Calculated properties

Q: What does HISS give for N on O's site in amorphous In-Zn oxide (In:Zn = 1:1) (at an O site originally bonded to Zn at 1.97 Å, In at 2.17 Å, In at 2.17 Å, In at 2.22 Å) (remark: a learned potential made the glass; not checked against measurements, and a related check on crystals missed; one site in one model)?
A: The energy change on filling the oxygen vacancy from ½N2 (charge 0 before and -1 after, Fermi level at the conduction band edge, negative if favourable) is 0.08 eV and the energy change on filling the oxygen vacancy from ½N2 (charge +2 before and -1 after, Fermi level at the conduction band edge, negative if favourable) is 0.33 eV.

Q: What does r²SCAN give for the fluorine-on-oxygen substitutional defect in amorphous indium-gallium-zinc oxide (In:Ga:Zn molar ratio of 4:1:1) (at an O site originally bonded to Zn at 1.96 Å, In at 2.09 Å, In at 2.14 Å, In at 2.20 Å) (remark: a learned potential made the glass; not checked against measurements; one site in one model)?
A: The energy change on filling the oxygen vacancy from ½F2 (charge 0 before and +1 after, Fermi level at the conduction band edge, negative if favourable) is -5.08 eV and the energy change on filling the oxygen vacancy from ½F2 (charge +2 before and +1 after, Fermi level at the conduction band edge, negative if favourable) is -4.29 eV.

Q: What does HISS give for the chlorine-on-oxygen substitutional defect in amorphous indium-gallium-zinc oxide (In:Ga:Zn molar ratio of 2:1:1) (at an O site originally bonded to Zn at 1.94 Å, In at 2.12 Å, In at 2.14 Å, In at 2.19 Å) (remark: a learned potential made the glass; not checked against measurements; one site in one model; includes a lasting rearrangement of the glass)?
A: The energy change on filling the oxygen vacancy from ½Cl2 (charge 0 before and +1 after, Fermi level at the conduction band edge, negative if favourable) is -1.60 eV and the energy change on filling the oxygen vacancy from ½Cl2 (charge +2 before and +1 after, Fermi level at the conduction band edge, negative if favourable) is -2.56 eV.

Task: estimate the r²SCAN result for the chlorine-on-oxygen substitutional defect in amorphous indium-gallium-zinc oxide (In:Ga:Zn molar ratio of 5:1:3) (at an O site originally bonded to Zn at 1.99 Å, In at 2.05 Å, In at 2.09 Å) (remark: a learned potential made the glass; not checked against measurements; one site in one model).
Answer: energy change on filling the oxygen vacancy from ½Cl2 (charge 0 before and +1 after, Fermi level at the conduction band edge, negative if favourable) -2.29 eV and energy change on filling the oxygen vacancy from ½Cl2 (charge +2 before and +1 after, Fermi level at the conduction band edge, negative if favourable) -1.84 eV

Task: estimate the HISS result for Cl_O in low-density a-InGaZnO4 (5.53 g/cm³) (at an O site originally bonded to Zn at 2.07 Å, In at 2.09 Å, In at 2.15 Å, Zn at 2.17 Å) (remark: a learned potential made the glass; not checked against measurements; one site in one model).
Answer: energy change on filling the oxygen vacancy from ½Cl2 (charge 0 before and +1 after, Fermi level at the conduction band edge, negative if favourable) -1.52 eV and energy change on filling the oxygen vacancy from ½Cl2 (charge +2 before and +1 after, Fermi level at the conduction band edge, negative if favourable) -2.54 eV

Q: What does HSE06 give for the nitrogen-on-oxygen substitutional defect in amorphous indium-gallium-zinc oxide (In:Ga:Zn molar ratio of 3:2:1) (at an O site originally bonded to Ga at 1.88 Å, Zn at 1.98 Å, In at 2.36 Å, In at 2.58 Å) (remark: a learned potential made the glass; not checked against measurements, and a related check on crystals missed; one site in one model)?
A: The energy change on filling the oxygen vacancy from ½N2 (charge 0 before and -1 after, Fermi level at the conduction band edge, negative if favourable) is -0.72 eV and the energy change on filling the oxygen vacancy from ½N2 (charge +2 before and -1 after, Fermi level at the conduction band edge, negative if favourable) is -0.72 eV.

Task: estimate the HISS result for N-doped amorphous Ga-Zn-O (one N_O, Ga:Zn = 1:2) (at an O site originally bonded to Ga at 1.83 Å, Ga at 1.85 Å, Zn at 1.99 Å) (remark: a learned potential made the glass; not checked against measurements, and a related check on crystals missed; one site in one model).
Answer: energy change on filling the oxygen vacancy from ½N2 (charge 0 before and -1 after, Fermi level at the conduction band edge, negative if favourable) -1.32 eV and energy change on filling the oxygen vacancy from ½N2 (charge +2 before and -1 after, Fermi level at the conduction band edge, negative if favourable) -3.64 eV

Q: What does DD-PBE0 give for F-doped amorphous In-Ga-O (one F_O, In:Ga = 1:5) (at an O site originally bonded to Ga at 1.85 Å, Ga at 1.86 Å, In at 2.18 Å) (remark: a learned potential made the glass; not checked against measurements; one site in one model)?
A: The energy change on filling the oxygen vacancy from ½F2 (charge 0 before and +1 after, Fermi level at the conduction band edge, negative if favourable) is -3.49 eV and the energy change on filling the oxygen vacancy from ½F2 (charge +2 before and +1 after, Fermi level at the conduction band edge, negative if favourable) is -6.26 eV.